Compound; Space group; Case; Method; Remark; Surface energy σ [J m-2]
In2Tl3I5(110) surface; C2/m; 9.2 Å film; DFT (LDA); doubtful: it includes the strain energy of another functional's geometry; 0.2
CoPdNi5; R3m; (11-20) surface, 6.3 Å film; DFT-PBEsol; -; 2.4